CrTi6S12 (space group C2/m) was studied in DFT (r2SCAN), where its largest sphere-integrated spin magnetic moment equals 3.03 μB. monoclinic La2CoPdO6 (space group P2_1/c) was studied in r2SCAN+U shifted to the HSE06 gap, where its calculated onset energy in excess of the band gap E_g equals 0.29 eV, its direct-transition absorption onset at α = 10 × 10⁴ cm⁻¹ equals 2.70 eV, its direct absorption coefficient at 589 nm equals 0.00 per μm and its ideal solar cell efficiency η (thickness L = 0.5 μm, direct absorption) equals 10.3 %. NaNiIrO4 (space group Imma) was studied in r2SCAN+U, where its electron DOS mass m_de equals 1.1 m_e, its N_c at 300 K equals 2.8e+19 cm^-3, its E(next same-spin CB) − E(lowest CB) equals 0.23 eV, its separation between the spin-up and spin-down conduction band minima equals 2.38 eV, its valence-band hole effective mass equals 1.7 m_e and its density-of-states mass m_d* for holes equals 6.2 m_e. hexagonal Rb5Tl9 (space group P-62m) was studied in DFT (r2SCAN), where its calculated electronic band gap equals 0.0 eV. tetragonal Rh2CoGa (space group P4/mmm) was studied in DFT (r2SCAN), where its mean atomic volume equals 13 Å³ per atom. triclinic C14H12CoN8 (space group P-1) was studied in hybrid DFT (HSE06), where its calculated minimum direct band gap equals 3.01 eV. Within r2SCAN+SOC, orthorhombic Hg2Zn2O2(SeO4)2·H2O (space group Pbcm) is found to have an energy separation of the spin-split valence bands of 0.00 meV, a VB spin-splitting coefficient α of 0.00 eV Å, a spin-splitting energy ΔE (CB) of 0.00 meV and a k-linear conduction-band spin-splitting coefficient of 0.00 eV Å. orthorhombic PbCdNiO4 (space group Imma) was studied in hybrid DFT (HSE06), where its size of the largest magnetic moment inside any nickel atomic sphere equals 1.72 μB. tetragonal MoNiPdPt (space group P4mm) was studied in DFT (r2SCAN), where its unscreened intraband plasma energy equals 6.21 eV, its minimum unscreened ħω_p over polarizations equals 4.73 eV, its lowest plasmon energy equals 20.89 eV, its plasmonic quality factor −ε_1/ε_2 at 633 nm equals 0.31, its solar absorptance of an opaque sample equals 29 % and its light transmittance τ_v of a 10 nm layer equals 13 %. rhombohedral Sc4Rh3Pd (space group R-3m) was studied in DFT (r2SCAN), where its Sc–Rh nearest-neighbor distance equals 2.76 Å and its Sc–Pd nearest-neighbor distance equals 2.81 Å. Within r2SCAN+U+rVV10, trigonal RbMnRuCl6 (space group P312) is found to have a hole effective density of states (Nv) at 300 K of 4.5e+20 cm^-3, a splitting between the top valence band and the next same-spin band of 0.01 eV and an energy distance to the opposite-spin VBM of 0.36 eV. Within DFT (r2SCAN), Y6Ru5Pd (space group Immm) is found to have a density of states at the Fermi level of 0.53 per eV per atom. orthorhombic BaPb (space group Cmcm) was studied in DFT (r2SCAN), where its unscreened intraband plasma energy equals 2.14 eV, its minimum unscreened ħω_p over polarizations equals 1.07 eV, its lowest plasmon energy equals 9.40 eV, its solar absorptance of an opaque sample equals 56 %, its light transmittance τ_v of a 10 nm layer equals 27 % and its hyperbolic bandwidth equals 0.02 eV. Within r2SCAN+rVV10, rhombohedral SrAl2As2 (space group R-3m) is found to have a distance to the convex hull of 47 meV/atom, a cohesion energy of 3.93 eV/atom and a theoretical density of 3.94 g/cc. Within hybrid DFT (HSE06), monoclinic Ce2Ta2O7Cl2 (space group C2/m) is found to have a calculated electronic band gap of 2.6 eV. Within DFT (r2SCAN), rhombohedral In6Ga8Sn (space group R-3) is found to have a Re ε_r at 633 nm wavelength of -31 and a dielectric loss factor ε″ at 633 nm wavelength of 26.